First-principles data

[PBEsol ΔSCF on r2SCAN+rVV10 geometries] clean (111) surface of rhodium, surface Rh atom (bonded to H and 9 Rh; level with the adsorbate-free surface's top heavy atom; one of 2 alike) beside the adsorbed product of the step OMe* → H2C=O* + H* (earlier: OMe is adsorbed alone), areal coverage of 1.01 per square nanometer (remark: the product may have lower forms): core-level Rh 3d5/2 binding energy (from the Fermi level, calibrated to one measured line) = 306.79 eV, core-level Rh 3d5/2 binding-energy shift (relative to the substrate's own line) = -0.43 eV